1. Al2AuCa in Cmcm, #63, (010) facet: RPBE (remark: on (010), nearest to Al) RPBE activation energy for N2 dissociation from the gas phase 0.83 eV, RPBE energy barrier for N2 dissociation from the molecularly adsorbed state 1.02 eV, RPBE energy of the N2 dissociation transition state relative to the gas-phase molecule and clean surface 0.83 eV, dissociative chemisorption energy of N2 with fragments on neighbouring sites at the RPBE level 0.23 eV
2. SrRh2B2 in Fddd, (111) surface: RPBE (remark: on (111), nearest to B) RPBE activation energy for N2 dissociation from the gas phase 1.67 eV, RPBE energy barrier for N2 dissociation from the molecularly adsorbed state 1.79 eV, RPBE energy of the N2 dissociation transition state relative to the gas-phase molecule and clean surface 1.67 eV, dissociative chemisorption energy of N2 with fragments on neighbouring sites at the RPBE level -0.66 eV
3. RuGdSi in P4/nmm, #129, (001) facet: RPBE (remark: on (001), nearest to Si) RPBE activation energy for N2 dissociation from the gas phase 0.59 eV, RPBE energy barrier for N2 dissociation from the molecularly adsorbed state 0.85 eV, RPBE energy of the N2 dissociation transition state relative to the gas-phase molecule and clean surface 0.59 eV, dissociative chemisorption energy of N2 with fragments on neighbouring sites at the RPBE level -0.76 eV
4. h-zirconium ruthenium phosphide, (11-21) facet: RPBE (remark: on the ZrP side of (11−21), nearest to Ru) RPBE activation energy for N2 dissociation from the gas phase 0.43 eV, RPBE energy barrier for N2 dissociation from the molecularly adsorbed state 0.74 eV, RPBE energy of the N2 dissociation transition state relative to the gas-phase molecule and clean surface 0.43 eV
5. Y2Ru2Rh3B4 in Fmmm, (010) surface: RPBE RPBE activation energy for N2 dissociation from the gas phase 0.65 eV, RPBE energy barrier for N2 dissociation from the molecularly adsorbed state 1.50 eV, RPBE energy of the N2 dissociation transition state relative to the gas-phase molecule and clean surface 0.65 eV, adsorption energy of intact N2 (RPBE) -0.85 eV, dissociative chemisorption energy of N2 with fragments on neighbouring sites at the RPBE level -0.24 eV
6. RhScSi in Pnma, #62, (101) facet: RPBE (remark: on (101), nearest to Si) RPBE activation energy for N2 dissociation from the gas phase 0.53 eV, RPBE energy barrier for N2 dissociation from the molecularly adsorbed state 0.85 eV, RPBE energy of the N2 dissociation transition state relative to the gas-phase molecule and clean surface 0.53 eV, dissociative chemisorption energy of N2 with fragments on neighbouring sites at the RPBE level -0.99 eV
7. InNi2La2 in P4/mbm, #127, (201) facet: RPBE RPBE activation energy for N2 dissociation from the gas phase 0.85 eV, RPBE energy barrier for N2 dissociation from the molecularly adsorbed state 1.06 eV, RPBE energy of the N2 dissociation transition state relative to the gas-phase molecule and clean surface 0.85 eV, adsorption energy of intact N2 (RPBE) -0.21 eV, dissociative chemisorption energy of N2 with fragments on neighbouring sites at the RPBE level -0.70 eV
8. ThRu3C in Pm-3m, (100) surface: RPBE RPBE activation energy for N2 dissociation from the gas phase 0.16 eV, RPBE energy barrier for N2 dissociation from the molecularly adsorbed state 1.40 eV, RPBE energy of the N2 dissociation transition state relative to the gas-phase molecule and clean surface 0.16 eV, adsorption energy of intact N2 (RPBE) -1.24 eV, dissociative chemisorption energy of N2 with fragments on neighbouring sites at the RPBE level -1.08 eV